the (111) interface between twin-related β-Ga₂O₃ domains was studied in DFT (r2SCAN), where its shortest Ga-Ga distance equals 2.89 Å, its minimum interatomic distance between Ga and O equals 1.81 Å and its shortest O-O distance equals 2.53 Å.